First-principles data

Task: estimate the HSEsol result for orthorhombic PtPdLa2 (space group Amm2) (using the La2PdCu cell parameters).
Answer: average DOS within approximately ±0.2 eV of the Fermi level 0.618 states/eV per atom and average vF 5.753 10⁵ m/s